formula, space group, system, functional, result
CsCuC2, #123, -, HSE, lowest optical phonon at the zone centre (negative if imaginary) 32.35 cm⁻¹
Hg8S6TeSe, #6, -, r²SCAN, lowest optical phonon at the zone centre (negative if imaginary) 15.65 cm⁻¹
TiRh2Ni, #123, -, GGA-PBEsol, lowest optical phonon at the zone centre (negative if imaginary) 175.8 cm⁻¹
AgInSTe, #9, -, r²SCAN, lowest optical phonon at the zone centre (negative if imaginary) 30.29 cm⁻¹
Sr5MgO6, #12, (100) plane strained biaxially by +1%, r²SCAN+D3(BJ)-ATM, lowest optical phonon at the zone centre (negative if imaginary) -95.64 cm⁻¹; mean electronic relative permittivity 3.532; long-wavelength refractive index (mean over directions) 1.879
H2HgF4, C2/m, at 6 GPa, rVV10, lowest optical phonon at the zone centre (negative if imaginary) 101.0 cm⁻¹
Mg2Cd2BeSe5, Imm2, -, HSE, lowest optical phonon at the zone centre (negative if imaginary) 41.22 cm⁻¹
CsKAg2O4, #5, (001) plane strained biaxially by -1%, r²SCAN+D3(BJ), lowest optical phonon at the zone centre (negative if imaginary) 56.56 cm⁻¹; mean electronic relative permittivity 3.798; long-wavelength refractive index (mean over directions) 1.949
GaAl3BAs5, #160, (0001) plane strained biaxially by +0.75%, PET-MAD-S 1.6 (machine-learned potential), lowest optical phonon at the zone centre (negative if imaginary) 50.44 cm⁻¹
Mg2AlNbO6, Fm-3m, -, SevenNet-0 (machine-learned potential), lowest optical phonon at the zone centre (negative if imaginary) -315.8 cm⁻¹
LuScIn4S8, C2/m, -2% biaxial strain in the (010) plane, r²SCAN, lowest optical phonon at the zone centre (negative if imaginary) 53.32 cm⁻¹
ScNi5, #216, (111) plane strained biaxially by -0.8%, HSE, lowest optical phonon at the zone centre (negative if imaginary) 118.3 cm⁻¹
PbLa2SnO6, #146, -, HSE, lowest optical phonon at the zone centre (negative if imaginary) 82.69 cm⁻¹
YCu2Si2, I4/mmm, -, DFT-LDA, lowest optical phonon at the zone centre (negative if imaginary) 118.0 cm⁻¹
chalcostibite copper antimony disulphide, -, -, GGA-PBEsol, lowest optical phonon at the zone centre (negative if imaginary) 30.76 cm⁻¹
LaAuZn, #187, -, HSE, lowest optical phonon at the zone centre (negative if imaginary) 89.41 cm⁻¹
Nb2ZnC, P63/mmc, -, r²SCAN, lowest optical phonon at the zone centre (negative if imaginary) 68.64 cm⁻¹
Hf3S4Te2, #164, -, r²SCAN+rVV10, lowest optical phonon at the zone centre (negative if imaginary) 16.86 cm⁻¹
In3Ga4P6As, #160, (0001) plane strained biaxially by -3%, r²SCAN, lowest optical phonon at the zone centre (negative if imaginary) 34.69 cm⁻¹
Sr3Ag2Mg2P4, P-3m1, -, r²SCAN, lowest optical phonon at the zone centre (negative if imaginary) 56.93 cm⁻¹
CaAuLi, Imm2, at 6 GPa, r²SCAN, lowest optical phonon at the zone centre (negative if imaginary) 58.07 cm⁻¹
Li6OTe2, #225, -, GGA-PBEsol, lowest optical phonon at the zone centre (negative if imaginary) 89.79 cm⁻¹; mean electronic relative permittivity 6.174; long-wavelength refractive index (mean over directions) 2.485; birefringence (extraordinary less ordinary index) 0.000
In2Al5As4Bi3, R3m, "+1.6% uniaxial strain along [1-100], other dimensions held", GGA-PBEsol, lowest optical phonon at the zone centre (negative if imaginary) 17.45 cm⁻¹
IrCu8, #139, -, PET-MAD-S 1.6 (machine-learned potential), lowest optical phonon at the zone centre (negative if imaginary) 119.0 cm⁻¹